- A-type lanthana, Ge-for-La substitution, charge -2, spin 1/2, about C1 symmetry, nucleus: La with 7 O at 2.33 to 3.15 Å, 3.71 Å from the atom with the most spin: HSE06 (remark: this charge is never the stable one; the isotropic part lacks core polarization) isotropic HFCC for lanthanum-139 14.2 MHz, anisotropic ¹³⁹La hyperfine coupling constant b (A∥ = a + 2b) 3.74 MHz